Calculated properties

[HSE] diamond-cubic germanium (Fd-3m, cubic), substitutional W, at the measured lattice, charge -1, spin 1/2, about D2d symmetry, nucleus: Ge with 4 Ge at 2.45 Å, 4.01 Å from the atom with the most spin, mean of 4 alike (remark: the isotropic part lacks core polarization): principal ⁷³Ge hyperfine value (smallest in size) = -16.9 MHz, principal ⁷³Ge hyperfine value (middle in size) = -17.0 MHz, principal ⁷³Ge hyperfine value (largest in size) = -19.6 MHz